First-principles data

With DFT-LDA, we obtain for a Ge dopant on a Ta site (Ge_Ta) in alpha-Ta2C (1 in 18) a density of states within about 0.4 eV of the Fermi energy of 0.288 states/eV per atom. With HSE06 hybrid DFT, we obtain for a Cu dopant on a Ni site (Cu_Ni) in Ni2InO4 (I4_1/amd, no. 141) (1 in 8) a total spin magnetic moment of the cell of 13 μB and a highest spin moment of any atom of 1.545 μB. Calculations on Ag2In2STe2Se (C2, no. 5) with r2SCAN meta-GGA yield a hole effective mass mh* harmonically averaged over directions of 0.224 m0, a Voigt–Reuss–Hill shear modulus of 13.72 GPa, an E_VRH of 37.19 GPa, an alloy formation enthalpy from the C2 parent compounds Ag2In2STe3 and Ag2In2SSe3 of 9.460 meV atom⁻¹, a VRH Poisson's ratio of 0.355 and a polycrystalline longitudinal sound velocity of 3.293 km s⁻¹. With HSE06 hybrid DFT, we obtain for a neutral Si monovacancy (V_Si) (site 5 of 5) in GeSi7 (Pmma, no. 51) (32-atom cell, Si-rich) (remark: doubtful: it includes the strain energy of another functional's geometry) an E_f of 4.01 eV. With r2SCAN meta-GGA, we obtain for Pb substituting for Cu in 2H-YCuO2 (P63/mmc) (1 in 8) a total spin magnetic moment of the cell of 0.999 μB and a highest spin moment of any atom of 0.245 μB. Calculations on a Na dopant on a Ca site (Na_Ca) in Ca4Bi6O13 (Pm, no. 6) (1 in 8) with HSE06 hybrid DFT yield an energy of substitution of 4.52 eV. With DFT (PBEsol), we obtain for a (100)-oriented surface of Sc2AlN3 (P2_1/m, no. 11) (5.3 Å film) a computed VBM–CBM gap of 0.00 eV. With HISS, we obtain for a (010)-oriented surface of TmSeO3Cl (Pnma, no. 62) (6.9 Å film) a conduction band minimum below the vacuum level of 3.42 eV. Calculations on neutral N in an interstitial position (N_i) in Mn10Ge3Si3 (P-62m, no. 189) (32-atom cell) with r2SCAN meta-GGA yield a greatest distance moved by any host atom of 0.080 Å. Calculations on a (001)-oriented surface of Zr5S2 (C2/c, no. 15) (12.7 Å film) with HSE06 hybrid DFT yield an electron work function of 3.49 eV. Calculations on a (001)-oriented surface of AuAlS2 (C2/c, no. 15) (14.6 Å film) with HSE12s yield a computed VBM–CBM gap of 2.29 eV. With r2SCAN meta-GGA, we obtain for MgHfCuZn (F-43m) a mean atomic volume of 16.3 Å³/atom. With r2SCAN meta-GGA, we obtain for a (001)-oriented surface of AlSiP3 (Pnma, no. 62) (6.1 Å film) an ionization energy of 5.33 eV. Calculations on Mn substituting for Si in thortveitite (Sc2Si2O7) (C2/m) (1 in 6) with HSE06 hybrid DFT yield a computed largest energy gap near the Fermi level of 2.933 eV, a computed energy gap between occupied and unoccupied states of 2.933 eV, a total spin magnetic moment of the cell of 3 μB and a highest spin moment of any atom of 2.744 μB. With r2SCAN meta-GGA, we obtain for a Bi dopant on a Ta site (Bi_Ta) in TaMoS4 (R3m, no. 160) (1 in 4) (remark: doubtful: it includes the strain energy of another functional's geometry) an energy of substitution of 5.55 eV. With r2SCAN meta-GGA, we obtain for a neutral F vacancy in TlGaF6 (R-3) (32-atom cell) a greatest distance moved by any host atom of 0.477 Å. With HISS+SOC, we obtain for Na2TlAs (P2_1/m, no. 11) a computed largest energy gap near the Fermi level of 0.694 eV and a computed energy gap between occupied and unoccupied states of 0.694 eV. With PET-MAD-S 1.6 (machine-learned potential), we obtain for a Tl dopant on an In site (Tl_In) in PdZnIn4 (P4/mmm, no. 123) (1 in 16) an energy of substitution of 0.48 eV. Calculations on a B dopant on a Si site (B_Si) in reidite (ZrSiO4) (1 in 10) with MS0 (remark: doubtful: it includes the strain energy of another functional's geometry) yield an energy of substitution of 4.24 eV. With SCAN+rVV10, we obtain for a P dopant on a Si site (P_Si) (site 1 of 2) in Sn3Ge2Si (Pmm2, no. 25) (1 in 4) (remark: doubtful: it includes the strain energy of another functional's geometry) an energy of substitution of 0.16 eV. Calculations on a (110)-oriented surface of WRh8 (I4/mmm, no. 139) (11.4 Å film) with GAM yield an electron work function of 4.63 eV. With MS0, we obtain for Cd3NiAu2 (P4/mmm, no. 123) a computed VBM–CBM gap of 0.00 eV. Calculations on a 2D form of kermesite (Sb2OS2) (P-1, no. 2) (1 layer) with HSE06+D3(BJ) yield a computed lowest direct band-gap energy E_dir of 2.753 eV. With r2SCAN meta-GGA, we obtain for Co substituting for Cr in CrAu5 (Cmmm) (1 in 4) a density of states within about 0.4 eV of the Fermi energy of 0.348 states/eV per atom, a spin polarization around the Fermi energy of 3.15 %, a total spin magnetic moment of the cell of 2.278 μB and a highest spin moment of any atom of 3.941 μB. With DFT (PBEsol), we obtain for a (001)-oriented film of Y5GeTe4 (about 9 Å thick, with Lu for the outermost Y) a computed VBM–CBM gap of 0.00 eV. With r2SCAN meta-GGA, we obtain for WCoPt2 (I4/mmm, no. 139) a density of states within about 0.2 eV of the Fermi energy of 1.048 states/eV per atom, an average vF of 2.712 10⁵ m/s, a spin polarization around the Fermi energy of -43.67 % and a highest spin moment of any atom of 1.676 μB. Calculations on a neutral Sc monovacancy (V_Sc) in CeScSb (I4/mmm, no. 139) (30-atom cell, from the pure elements) with DFT (PBEsol) yield an E_f of 0.86 eV. Calculations on the (010) surface of Ti3Ir (Immm) (8.8 Å film) with DFT (PBEsol) yield a density of states within about 0.2 eV of the Fermi energy of 1.341 states/eV per atom. Calculations on a (100)-oriented surface of AgSbS (Pnma, no. 62) (18.5 Å film) with rev-vdW-DF2 yield a computed lowest direct band-gap energy E_dir of 0.393 eV. Calculations on Tl2MnSnCl6 (R-3) with DFT (PBEsol) (remark: not the ground state) yield a hole effective mass mh* harmonically averaged over directions of 0.479 m0, a Voigt–Reuss–Hill shear modulus of 7.05 GPa, an E_VRH of 19.52 GPa, a single-crystal elastic constant C11 of 45.25 GPa, a single-crystal elastic constant C12 of 30.11 GPa and a single-crystal elastic constant C13 of 20.89 GPa. With HSE12, we obtain for a Si dopant on a C site (Si_C) in Y2CBr2 (R-3m, no. 166) (1 in 7) a computed largest energy gap near the Fermi level of 1.485 eV and a computed energy gap between occupied and unoccupied states of 1.485 eV. With r²SCAN+rVV10, we obtain for a Mn dopant on a Pd site (Mn_Pd) (site 3 of 4) in Pd20Te7 (R-3, no. 148) (1 in 20) a density of states within about 0.4 eV of the Fermi energy of 0.428 states/eV per atom, a spin polarization around the Fermi energy of -2.68 %, a total spin magnetic moment of the cell of 4.559 μB and a highest spin moment of any atom of 4.348 μB.